Relaxed structures from a DFT study of N on O's site near the interface of SiO2 on the polar faces of Al0.25Ga0.75N

They can include metastable forms and reference structures, such as a clean host or a free molecule. Learned potentials proposed many of the starting structures, and made any amorphous part.

A periodic cell (Al20Ga59H6N76O72Si33, charge +2, net moment 1 μB), relaxed in r2SCAN:
266
Lattice="11.4786 0 0 -0.4415 11.4701 0 0.8757 -0.6175 24.9292" pbc="T T T"
N 8.441 7.23 0.457
N 2.252 8.796 0.503
N 9.375 4.165 0.633
N 6.213 4.9 0.712
N 3.278 5.705 0.715
N 0.121 6.421 0.721
N 5.373 7.958 0.679
N 1.96 0.423 0.831
N 7.206 1.905 0.85
N 1.025 3.391 0.828
N 10.705 9.572 0.84
N 7.729 10.398 0.799
N 4.585 11.049 0.787
N 10.408 1.126 0.872
N 4.113 2.661 0.902
Ga 8.009 5.426 1.22
Ga 10.259 7.712 1.229
Ga 11.124 4.678 1.346
Ga 1.88 6.987 1.305
Ga 7.18 8.562 1.298
Ga 4.042 9.256 1.317
Al 1.016 10.068 1.288
Ga 6.786 0.116 1.448
Al 0.62 1.649 1.431
Ga 9.018 2.392 1.358
Ga 2.781 3.965 1.419
Al 4.998 6.184 1.37
Al 9.45 10.87 1.414
Ga 3.738 0.862 1.453
Ga 5.892 3.179 1.486
N 8.02 5.462 3.208
N 10.26 7.73 3.205
N 7.137 8.509 3.242
N 1.086 10 3.197
N 0.63 1.644 3.294
N 8.967 2.413 3.304
N 2.806 4.003 3.347
N 11.158 4.687 3.279
N 4.994 6.232 3.268
N 1.956 7.015 3.269
N 4.081 9.226 3.275
N 9.423 10.809 3.286
N 6.762 0.107 3.356
N 3.712 0.873 3.363
N 5.895 3.219 3.391
Ga 1.925 0.331 3.916
Ga 10.317 1.139 3.909
Ga 1.027 3.439 3.94
Ga 9.376 4.218 3.908
Al 6.309 4.991 3.912
Al 3.253 5.757 3.919
Ga 0.146 6.483 3.879
Ga 8.496 7.234 3.876
Al 5.413 7.992 3.889
Al 2.352 8.764 3.911
Ga 10.762 9.514 3.858
Ga 7.655 10.283 3.935
Ga 7.208 1.904 3.975
Ga 4.118 2.684 3.98
Ga 4.562 11.023 3.968
N 1.929 0.348 5.848
N 10.314 1.135 5.838
N 6.316 4.988 5.806
N 3.227 5.776 5.819
N 0.188 6.466 5.847
N 8.511 7.257 5.825
N 5.406 8.038 5.793
N 2.393 8.753 5.829
N 10.772 9.529 5.807
N 7.186 1.862 5.901
N 4.113 2.674 5.903
N 0.996 3.462 5.867
N 9.436 4.231 5.852
N 7.615 10.321 5.876
N 4.59 11.016 5.913
Ga 8.977 2.418 6.448
Al 11.179 4.714 6.444
Al 1.925 7.003 6.447
Ga 10.294 7.748 6.435
Ga 9.425 10.804 6.427
Al 6.761 0.107 6.486
Ga 3.698 0.862 6.489
Ga 0.607 1.646 6.463
Ga 5.898 3.21 6.504
Ga 2.778 3.983 6.47
Ga 8.072 5.475 6.506
Ga 5.007 6.257 6.52
Ga 7.171 8.514 6.499
Al 4.132 9.261 6.48
Ga 1.054 10.036 6.48
N 11.188 4.697 8.326
N 6.756 0.129 8.374
N 3.68 0.913 8.435
N 0.65 1.61 8.398
N 8.977 2.406 8.363
N 2.819 3.95 8.401
N 1.942 7.002 8.36
N 10.274 7.769 8.374
N 4.176 9.241 8.397
N 9.43 10.799 8.355
N 5.869 3.247 8.455
N 8.031 5.451 8.456
N 5.061 6.259 8.514
N 7.137 8.489 8.457
N 1.075 10.103 8.465
Ga 10.313 1.131 8.948
Ga 0.129 6.489 8.948
Al 1.963 0.414 9.012
Ga 7.211 1.925 9.02
Al 4.121 2.701 8.954
Ga 1.039 3.426 9.021
Ga 9.422 4.186 9.005
Ga 2.406 8.779 9.001
Ga 10.738 9.537 9.004
Ga 7.65 10.298 8.973
Ga 4.561 11.058 9.038
Al 6.323 4.968 9.149
Ga 3.276 5.711 9.069
Ga 8.52 7.239 9.084
Al 5.43 8.018 9.171
N 10.32 1.151 10.849
N 4.091 2.744 10.795
N 9.45 4.119 10.914
N 0.171 6.527 10.866
N 7.688 10.302 10.885
N 1.99 0.432 10.963
N 7.264 1.925 10.975
N 1.016 3.354 10.957
N 8.559 7.226 11.02
N 2.385 8.758 11.043
N 10.763 9.571 10.982
N 4.541 11.039 11.006
N 6.322 4.944 11.124
N 3.208 5.76 11.059
N 5.376 8.079 11.152
Al 1.878 6.989 11.277
Ga 1.064 10.104 11.308
Ga 6.789 0.123 11.497
Ga 3.819 1.006 11.507
Al 0.567 1.602 11.517
Al 9.03 2.389 11.534
Ga 11.214 4.701 11.494
Ga 9.428 10.862 11.453
Ga 5.83 3.09 11.577
Ga 7.247 8.525 11.625
Ga 2.758 3.916 11.673
Ga 8.179 5.407 11.667
Ga 10.326 7.749 11.732
Ga 4.985 6.233 11.845
Al 4.062 9.37 11.816
O 5.083 1.911 13.027
O 11.779 1.087 13.153
O 9.287 2.125 13.229
H 2.819 3.77 13.192
O 11.446 5.134 13.238
H 10.557 7.888 13.24
O 6.941 -0.204 13.262
O 8.744 5.21 13.374
O 7.673 8.848 13.386
O 3.514 9.717 13.481
O 9.201 11.035 13.522
O 4.925 6.084 13.683
Si 10.342 1.106 13.878
Si 7.671 10.364 13.873
Si 10.144 5.179 14.171
Si 5.222 2.218 14.624
O 6.323 3.43 14.718
O 3.344 7.662 15.049
Si 3.44 9.262 15.043
Si 4.155 6.266 15.089
O 3.761 2.558 15.212
O 10.241 3.929 15.185
O 10.136 6.459 15.191
O 3.045 5.09 15.326
O 10.618 1.372 15.445
O 7.334 10.555 15.445
O 5.768 0.984 15.543
O 1.194 3.095 15.701
O 4.771 9.859 15.811
Si 2.72 3.604 15.879
O 7.71 5.56 15.851
Si 5.872 11.008 15.921
Si 11.101 2.847 15.977
Si 7.095 4.047 16.011
O 2.19 9.711 15.999
Si 8.932 6.599 16.235
O 8.685 8.223 16.37
O 11.136 9.426 16.41
O 5.074 6.398 16.452
O 8.17 2.976 16.574
Si 9.683 9.28 17.09
O 5.965 4.104 17.186
Si 1.104 9.395 17.163
O 9.073 10.792 17.249
O 10.618 2.932 17.543
O 2.958 3.594 17.469
N 6.862 -0.308 17.684
O 9.376 6.139 17.728
Si 5.538 5.557 17.769
Si 9.041 2.907 17.942
O 1.195 7.956 17.939
O 1.213 10.558 18.321
Si 8.544 -0.064 18.361
O 5.509 10.782 18.547
O 6.841 6.127 18.579
O 9.915 8.838 18.636
O 8.692 1.484 18.652
Si 2.962 4.508 18.781
O 4.326 5.387 18.825
O 1.687 5.498 18.847
Si 8.374 5.658 18.906
O 8.553 4.042 18.985
Si 1.299 7.008 19.261
O 4.216 1.032 19.396
O 8.207 10.525 19.715
Si 1.309 -0.488 19.855
Si 5.105 -0.215 19.894
Si 9.638 9.75 19.949
O 2.917 3.426 19.984
O 2.535 7.594 20.136
O 3.987 9.834 20.113
O 10.749 10.916 20.103
O 1.804 1.01 20.241
O 11.464 6.933 20.231
Si 3.159 1.892 20.334
O 8.85 6.313 20.29
Si 2.863 8.966 20.885
O 1.551 9.927 20.894
Si 10.056 7.103 21.008
O 9.674 8.684 21.136
O 5.878 0.256 21.244
O 3.904 1.934 21.792
Si 5.196 1.208 22.403
O 3.452 8.641 22.35
O 10.021 6.56 22.561
O 5.317 4.16 23.212
O 11.394 4.327 23.192
O 5.911 8.732 23.199
O 6.331 1.87 23.296
O 10.31 1.905 23.336
O 8.72 3.993 23.3
O 1.436 7.263 23.303
O 4.433 0.014 23.417
O 1.735 0.813 23.446
O 2.72 4.665 23.355
O 7.332 6.332 23.372
O 7.94 -0.537 23.504
O 4.626 6.593 23.524
O 8.579 8.433 23.539
O 10.167 10.464 23.49
Si 10.183 3.448 23.742
Ga 6.982 3.721 23.714
Ga 1.146 5.515 23.704
Si 8.88 6.862 23.664
Si 2.586 8.288 23.68
Ga 11.403 0.586 23.829
Si 4.173 5.055 23.846
Si 6.062 7.29 23.834
O 1.857 9.764 23.809
Ga 5.793 10.387 23.839
Si 8.717 9.973 23.945
Si 2.827 -0.199 24.01
H 1.944 2.785 24.733
H 11.536 9.026 24.748
H 8.033 1.217 24.757
H 5.104 2.055 24.815

A periodic cell (Al20Ga59H6N76O72Si33, charge +2, net moment 1 μB), relaxed in r2SCAN:
266
Lattice="11.4786 0 0 -0.4415 11.4701 0 0.8757 -0.6175 24.9292" pbc="T T T"
N 2.295 8.787 0.449
N 8.45 7.22 0.465
N 9.395 4.156 0.621
N 6.23 4.878 0.69
N 3.297 5.695 0.707
N 0.14 6.422 0.694
N 5.388 7.939 0.678
N 1.988 0.402 0.766
N 7.226 1.893 0.838
N 1.044 3.38 0.812
N 10.734 9.563 0.806
N 7.745 10.389 0.797
N 4.603 11.044 0.786
N 10.432 1.115 0.855
N 4.132 2.645 0.863
Ga 8.021 5.409 1.215
Ga 10.276 7.706 1.218
Al 1.05 10.046 1.243
Ga 9.042 2.382 1.348
Ga 11.145 4.675 1.33
Ga 1.902 6.989 1.28
Ga 7.191 8.553 1.302
Ga 4.06 9.245 1.307
Ga 6.803 0.108 1.449
Ga 3.748 0.851 1.437
Al 0.648 1.631 1.404
Ga 2.8 3.951 1.405
Al 5.019 6.164 1.363
Al 9.473 10.859 1.398
Ga 5.906 3.166 1.472
N 8.028 5.452 3.205
N 10.268 7.724 3.195
N 7.145 8.504 3.244
N 1.099 9.992 3.169
N 3.717 0.867 3.349
N 0.644 1.632 3.273
N 8.979 2.404 3.296
N 2.817 3.993 3.335
N 11.169 4.681 3.267
N 5.005 6.221 3.264
N 1.965 7.01 3.254
N 4.091 9.219 3.269
N 9.435 10.801 3.273
N 6.771 0.101 3.355
N 5.902 3.208 3.38
Ga 10.775 9.51 3.849
Ga 1.932 0.321 3.909
Ga 10.329 1.13 3.902
Ga 1.035 3.429 3.931
Ga 9.387 4.21 3.904
Al 6.316 4.981 3.912
Al 3.259 5.749 3.91
Ga 0.154 6.478 3.872
Ga 8.504 7.227 3.874
Al 5.42 7.985 3.889
Al 2.36 8.759 3.901
Ga 7.666 10.278 3.935
Ga 7.218 1.897 3.974
Ga 4.125 2.675 3.978
Ga 4.569 11.018 3.965
N 1.926 0.344 5.846
N 10.312 1.13 5.837
N 6.316 4.981 5.808
N 3.223 5.77 5.815
N 0.184 6.462 5.845
N 8.509 7.255 5.827
N 5.404 8.035 5.795
N 2.389 8.752 5.824
N 10.77 9.528 5.804
N 7.186 1.858 5.903
N 4.111 2.668 5.903
N 0.993 3.455 5.862
N 9.435 4.226 5.852
N 7.615 10.319 5.877
N 4.588 11.014 5.914
Al 11.176 4.709 6.448
Al 1.921 7 6.444
Ga 10.29 7.748 6.439
Ga 9.42 10.802 6.437
Al 6.76 0.104 6.494
Ga 3.694 0.857 6.497
Ga 0.603 1.642 6.469
Ga 8.976 2.415 6.455
Ga 5.895 3.203 6.51
Ga 2.772 3.977 6.474
Ga 8.072 5.473 6.511
Ga 5.003 6.253 6.52
Ga 7.169 8.516 6.506
Al 4.128 9.26 6.483
Ga 1.048 10.034 6.483
N 11.177 4.693 8.336
N 6.747 0.127 8.387
N 3.666 0.909 8.448
N 0.634 1.608 8.409
N 8.965 2.407 8.374
N 2.803 3.945 8.411
N 1.93 7.002 8.359
N 10.258 7.775 8.382
N 4.163 9.244 8.405
N 9.41 10.799 8.371
N 5.856 3.243 8.461
N 8.023 5.457 8.466
N 5.049 6.26 8.516
N 7.124 8.499 8.468
N 1.058 10.105 8.473
Ga 0.114 6.491 8.948
Al 1.946 0.414 9.03
Ga 10.296 1.128 8.97
Ga 7.199 1.922 9.04
Al 4.108 2.699 8.967
Ga 1.021 3.42 9.045
Ga 9.409 4.187 9.022
Ga 2.39 8.78 9.003
Ga 10.72 9.543 9.023
Ga 7.634 10.303 9.014
Al 6.31 4.966 9.149
Ga 3.262 5.711 9.07
Ga 8.501 7.252 9.101
Ga 4.555 11.06 9.057
Al 5.419 8.021 9.18
N 4.074 2.742 10.813
N 10.288 1.148 10.874
N 9.427 4.125 10.938
N 0.147 6.535 10.867
N 7.658 10.313 10.94
N 1.963 0.435 10.988
N 7.245 1.927 10.995
N 0.984 3.343 10.993
N 8.524 7.256 11.041
N 2.359 8.759 11.043
N 10.735 9.585 11.01
N 4.53 11.042 11.032
N 6.302 4.944 11.117
N 3.187 5.759 11.06
N 5.354 8.084 11.161
Al 1.857 6.99 11.278
Ga 1.041 10.105 11.333
Ga 3.797 1.004 11.514
Ga 11.191 4.712 11.514
Ga 9.393 10.867 11.512
Ga 6.771 0.138 11.571
Al 0.526 1.584 11.57
Al 9.007 2.391 11.564
Ga 5.814 3.094 11.598
Ga 2.737 3.916 11.684
Ga 8.148 5.426 11.663
Ga 10.302 7.753 11.743
Ga 7.215 8.546 11.699
Ga 4.972 6.235 11.832
Al 4.033 9.367 11.817
O 5.1 1.943 13.062
O 11.689 0.981 13.18
H 2.799 3.784 13.202
O 11.402 5.224 13.242
O 9.258 2.106 13.256
H 10.507 7.916 13.254
O 6.888 -0.116 13.353
O 8.693 5.315 13.379
O 7.508 8.897 13.486
O 3.453 9.716 13.473
O 4.971 6.066 13.666
O 9.076 11.029 13.739
Si 10.273 1.08 13.961
Si 7.513 10.394 14.053
Si 10.092 5.259 14.168
Si 5.234 2.194 14.672
O 6.423 3.309 14.838
O 3.331 7.625 14.997
Si 3.278 9.219 15.01
O 10.171 3.956 15.114
Si 4.197 6.267 15.064
O 3.766 2.598 15.195
O 10.097 6.507 15.23
O 3.075 5.117 15.307
O 10.613 1.45 15.502
O 1.191 3.177 15.548
O 5.611 0.936 15.645
O 7.03 10.488 15.629
Si 2.712 3.638 15.829
O 1.922 9.591 15.833
Si 11.115 2.958 15.92
O 7.75 5.481 15.934
O 4.468 9.837 15.955
Si 7.159 3.962 16.134
Si 5.579 10.953 16.133
Si 8.902 6.606 16.292
O 5.133 6.395 16.415
O 8.553 8.213 16.439
O 10.928 9.486 16.472
O 8.245 2.939 16.779
Si 0.941 9.37 17.102
Si 9.495 9.304 17.186
O 5.976 4.08 17.25
O 2.885 3.612 17.428
O 8.855 10.799 17.374
O 10.773 3.209 17.498
Si 5.556 5.565 17.755
O 9.39 6.195 17.784
O 1.032 7.935 17.886
N 6.126 -0.286 18.031
Si 9.259 3.021 18.053
O 1.218 10.543 18.224
O 7.123 0.571 18.306
Si 8.727 0.156 18.623
O 6.844 6.126 18.602
Si 2.945 4.539 18.729
O 9.773 8.845 18.719
O 4.292 5.443 18.754
O 1.66 5.511 18.829
O 9.299 1.609 18.854
Si 8.387 5.715 18.962
O 8.667 4.117 19.088
O 4.13 0.977 19.209
Si 1.246 7.018 19.215
Si 5.119 -0.235 19.596
Si 1.396 -0.444 19.756
O 4.164 9.727 19.783
O 2.986 3.455 19.928
O 8.332 10.676 19.933
O 2.503 7.666 20.006
O 1.756 1.106 20.073
Si 9.689 9.766 20.051
O 10.878 10.848 20.121
Si 3.16 1.896 20.202
O 11.456 6.921 20.241
O 8.811 6.414 20.342
Si 3.011 9.001 20.714
O 1.835 10.119 20.783
O 5.855 0.218 20.988
Si 10.074 7.117 21.054
O 9.769 8.705 21.234
O 3.921 1.858 21.647
Si 5.236 1.138 22.22
O 3.54 8.638 22.196
O 10.045 6.544 22.594
O 6.361 1.827 23.108
O 5.334 4.13 23.22
O 11.417 4.319 23.181
O 1.553 7.221 23.21
O 5.905 8.725 23.228
O 4.494 -0.022 23.311
O 10.343 1.893 23.324
O 8.739 3.966 23.283
O 1.763 0.777 23.393
O 2.742 4.619 23.359
O 7.342 6.319 23.369
O 7.949 -0.55 23.494
O 4.634 6.577 23.502
O 8.578 8.419 23.547
O 10.176 10.453 23.49
Si 2.696 8.264 23.561
Si 10.207 3.435 23.728
Ga 7.001 3.664 23.671
Ga 1.178 5.506 23.678
Si 8.886 6.85 23.679
O 1.946 9.728 23.709
Ga 11.434 0.57 23.81
Si 4.191 5.031 23.842
Si 6.074 7.275 23.835
Ga 5.797 10.395 23.84
Si 2.875 -0.227 23.934
Si 8.725 9.962 23.944
H 8.062 1.195 24.744
H 1.968 2.786 24.717
H 11.562 9.012 24.713
H 5.094 2.034 24.773

A periodic cell (Al20Ga59H6N76O72Si33, charge +2, net moment 1 μB), relaxed in r2SCAN:
266
Lattice="11.4786 0 0 -0.4415 11.4701 0 0.8757 -0.6175 24.9292" pbc="T T T"
N 8.458 7.211 0.475
N 2.24 8.831 0.474
N 4.607 11.057 0.647
N 9.369 4.167 0.652
N 6.212 4.913 0.735
N 3.268 5.724 0.712
N 0.122 6.438 0.71
N 5.388 7.963 0.657
N 1.009 3.4 0.843
N 7.759 10.366 0.81
N 1.874 0.409 0.877
N 10.369 1.139 0.905
N 7.199 1.914 0.859
N 4.092 2.691 0.939
N 10.712 9.577 0.85
Ga 8.009 5.426 1.247
Ga 10.263 7.721 1.239
Ga 11.118 4.696 1.348
Ga 1.878 7.014 1.291
Ga 7.19 8.547 1.304
Ga 4.05 9.283 1.257
Al 1.006 10.066 1.329
Ga 6.787 0.109 1.4
Ga 3.721 0.854 1.367
Ga 8.996 2.404 1.391
Ga 2.756 3.988 1.437
Al 4.99 6.197 1.372
Al 9.458 10.872 1.446
Al 0.581 1.666 1.467
Ga 5.881 3.183 1.497
N 8.01 5.472 3.222
N 10.251 7.741 3.21
N 7.13 8.513 3.24
N 4.074 9.243 3.228
N 1.073 10.003 3.219
N 6.75 0.111 3.317
N 3.702 0.875 3.305
N 0.609 1.662 3.319
N 8.953 2.426 3.326
N 11.144 4.707 3.28
N 4.981 6.246 3.264
N 1.946 7.031 3.258
N 9.417 10.818 3.307
N 5.883 3.23 3.397
N 2.786 4.021 3.358
Ga 1.92 0.347 3.902
Ga 10.301 1.151 3.927
Ga 9.366 4.232 3.919
Al 6.294 5.003 3.914
Al 3.239 5.774 3.917
Ga 0.138 6.499 3.882
Ga 8.488 7.245 3.883
Al 5.4 8.009 3.874
Al 2.351 8.776 3.902
Ga 10.752 9.521 3.877
Ga 7.638 10.293 3.927
Ga 4.549 11.037 3.938
Ga 7.19 1.906 3.968
Ga 4.1 2.684 3.956
Ga 1.008 3.459 3.95
N 1.914 0.365 5.835
N 10.296 1.148 5.849
N 6.299 5.006 5.802
N 3.209 5.795 5.813
N 0.173 6.482 5.847
N 8.498 7.274 5.827
N 5.389 8.056 5.777
N 2.382 8.769 5.818
N 10.757 9.542 5.817
N 7.168 1.872 5.892
N 4.092 2.684 5.882
N 0.975 3.478 5.871
N 9.421 4.247 5.857
N 7.597 10.336 5.867
N 4.574 11.031 5.887
Ga 8.959 2.433 6.446
Al 11.162 4.732 6.448
Al 1.91 7.021 6.443
Ga 10.279 7.763 6.442
Ga 9.406 10.818 6.428
Al 6.741 0.12 6.475
Ga 3.681 0.875 6.475
Ga 0.592 1.66 6.462
Ga 5.877 3.223 6.485
Ga 2.76 3.999 6.456
Ga 8.055 5.492 6.504
Ga 4.989 6.277 6.51
Ga 7.153 8.53 6.491
Al 4.117 9.28 6.466
Ga 1.041 10.054 6.473
N 11.167 4.717 8.328
N 6.735 0.145 8.361
N 3.657 0.93 8.417
N 0.628 1.626 8.396
N 8.957 2.425 8.358
N 5.847 3.265 8.433
N 2.793 3.97 8.384
N 8.013 5.471 8.449
N 1.92 7.022 8.353
N 10.254 7.788 8.378
N 7.115 8.506 8.447
N 4.155 9.261 8.381
N 9.409 10.816 8.353
N 5.04 6.28 8.499
N 1.054 10.124 8.457
Ga 10.29 1.147 8.948
Al 4.096 2.72 8.926
Ga 0.108 6.507 8.948
Al 1.943 0.433 9.009
Ga 7.189 1.944 9.002
Ga 1.016 3.442 9.017
Ga 9.4 4.205 9.001
Ga 2.385 8.8 8.989
Ga 10.718 9.559 9.006
Ga 7.629 10.315 8.964
Ga 4.538 11.078 9.022
Al 6.302 4.987 9.126
Ga 3.255 5.73 9.053
Ga 8.498 7.259 9.081
Al 5.407 8.039 9.158
N 10.288 1.167 10.85
N 4.059 2.772 10.759
N 9.426 4.141 10.908
N 0.149 6.545 10.868
N 7.663 10.319 10.872
N 1.966 0.455 10.96
N 7.24 1.951 10.953
N 0.986 3.369 10.954
N 3.186 5.781 11.04
N 8.533 7.249 11.018
N 2.357 8.779 11.021
N 10.739 9.598 10.986
N 4.513 11.064 10.982
N 6.303 4.965 11.089
N 5.346 8.103 11.137
Al 1.859 7.011 11.261
Ga 1.043 10.127 11.312
Ga 6.764 0.147 11.464
Ga 3.8 1.037 11.492
Al 0.536 1.615 11.52
Al 9.001 2.412 11.526
Ga 5.8 3.118 11.535
Ga 11.188 4.72 11.492
Ga 9.393 10.88 11.464
Ga 2.734 3.936 11.649
Ga 7.217 8.549 11.619
Ga 8.151 5.427 11.654
Ga 10.302 7.772 11.726
Ga 4.97 6.25 11.809
Al 4.026 9.4 11.793
O 5.038 1.955 12.967
O 11.73 1.073 13.149
O 6.897 -0.153 13.225
O 9.265 2.164 13.225
H 2.785 3.799 13.167
O 11.405 5.148 13.241
H 10.531 7.917 13.233
O 8.701 5.216 13.367
O 7.608 8.879 13.382
O 3.422 9.766 13.438
O 4.972 6.039 13.637
O 9.124 11.061 13.56
Si 10.292 1.12 13.877
Si 7.572 10.392 13.888
Si 10.099 5.215 14.165
Si 5.16 2.243 14.566
O 6.277 3.443 14.698
O 3.389 7.663 14.92
Si 4.19 6.275 15.025
Si 3.335 9.26 14.985
O 3.691 2.603 15.127
O 10.076 6.532 15.148
O 10.204 3.997 15.224
O 3.037 5.142 15.271
O 5.649 0.982 15.43
O 10.577 1.409 15.442
O 7.149 10.519 15.44
O 1.149 3.154 15.695
Si 2.683 3.66 15.815
O 7.705 5.556 15.848
O 4.556 9.925 15.846
O 1.969 9.516 15.867
Si 11.059 2.884 15.979
Si 7.075 4.047 15.976
Si 5.706 11.039 15.971
Si 8.906 6.608 16.234
O 5.118 6.436 16.383
O 8.147 2.978 16.538
O 8.55 8.2 16.466
O 10.956 9.365 16.615
Si 1.017 9.228 17.142
O 5.981 4.142 17.18
Si 9.474 9.277 17.233
O 2.971 3.661 17.391
O 8.79 10.748 17.424
O 6.561 -0.152 17.55
O 10.571 2.916 17.55
Si 5.615 5.63 17.71
O 9.442 6.139 17.699
Si 8.989 2.917 17.924
O 1.176 7.796 17.946
Si 8.038 0.056 18.14
O 1.286 10.411 18.239
O 6.919 6.194 18.538
O 8.535 1.498 18.598
Si 3.161 4.452 18.757
O 4.404 5.489 18.763
O 9.63 8.902 18.816
Si 8.441 5.698 18.894
O 8.556 4.073 18.975
O 1.847 5.362 19.061
Si 1.44 6.91 19.305
O 4.943 0.736 19.667
N 7.161 10.811 19.748
Si 1.128 10.942 19.749
O 3.513 3.231 19.765
O 2.257 0.936 19.918
O 2.709 7.605 20.056
O 4.558 9.571 20.146
Si 9.793 9.775 20.147
O 10.982 10.879 20.127
Si 3.665 1.706 20.201
O 8.961 6.374 20.264
O 11.612 6.857 20.289
Si 5.335 10.964 20.31
O 8.14 10.396 20.56
Si 3.189 8.921 20.825
O 1.972 9.998 20.762
Si 10.2 7.055 21.049
O 9.996 8.666 21.264
O 4.107 1.879 21.753
O 5.913 -0.141 21.919
O 3.547 8.636 22.371
O 10.083 6.474 22.581
Si 5.196 1.197 22.681
O 6.063 8.668 23.099
O 5.308 4.118 23.245
O 11.443 4.274 23.233
O 10.227 1.904 23.348
O 8.742 4.047 23.321
O 2.731 4.7 23.33
O 1.454 7.288 23.267
O 6.417 1.894 23.414
O 7.384 6.29 23.375
O 8.12 -0.55 23.513
O 1.634 0.879 23.482
O 4.687 6.573 23.503
O 8.688 8.384 23.529
O 10.28 10.416 23.521
Si 2.573 8.349 23.649
O 4.26 0.276 23.691
Ga 7.002 3.764 23.749
Ga 1.153 5.537 23.696
Si 8.934 6.803 23.677
O 1.852 9.822 23.712
Ga 5.973 10.342 23.686
Si 10.183 3.451 23.766
Si 4.181 5.06 23.845
Si 6.119 7.258 23.814
Ga 11.335 0.613 23.871
Si 8.833 9.912 23.974
Si 2.712 -0.134 24.064
H 1.918 2.778 24.748
H 8.04 1.258 24.765
H 11.547 9.05 24.759
H 5.077 2.145 24.861
